K2SbZn in #160 by DFT-r2SCAN => cell volume per atom 42.3 Å³ per atom